Computed values

compound & space group & case & theory & average phonon thermal conductivity at 200 K from Boltzmann transport with an ML potential [W/m·K] & κ$_{L}$ along the highest-κ$_{L}$ direction (BTE, MLIP, 200 K) [W/m·K] & LTC in the most thermally resistive direction at 200 K from the phonon Boltzmann equation with MLIP force constants [W/m·K] & ratio of maximum to minimum directional lattice thermal conductivity at 200 K from the Boltzmann transport equation with a machine learning interatomic potential & average lattice thermal conductivity without isotope scattering at 200 K from the Boltzmann transport equation with a machine-learned interatomic potential [W/m·K] & average phonon linewidth as a percentage of frequency at 200 K from a BTE calculation with a machine learning potential (MLP) [%] \\
\hline
Tl$_{2}$TeSe$_{4}$ & C2/m, No. 12 & temperature: 200 & Boltzmann equation in PET-MAD, on a structure that the potential relaxed and DFT didn't & 0.54 & 0.68 & 0.39 & 1.75 & 0.55 & 5.6 \\